First-principles data

crystal	symmetry	method	specific surface energy [J m⁻²]
(110) CuAl surface	P213	DFT (PBEsol)	1.3
(11-20) Zr2Os3Zn surface	P63/mmc	r2SCAN meta-GGA	2.3